First-principles data

hybrid DFT (HSE06) predicts that In7GaO12 in C2/c has a calculated minimum direct band gap of 2.72 eV, a volumetric mass density of 7.01 g cm⁻³ and a decomposition energy ΔE_d (compound minus competing phases) of 22 meV atom⁻¹.
DFT (r2SCAN) gives a (100)-oriented Zr₄NbGa₃ surface in I4/mcm, No. 140 a surface formation energy of 1.9 J/m2.
DFT (r2SCAN) predicts that a (301)-oriented La₂Cu₂Sn surface in P4/mbm, No. 127 has a WF of 3.0 eV.
DFT (r2SCAN) gives Sc4Ga2O in I4/mmm an E_f of -1.3 eV atom⁻¹.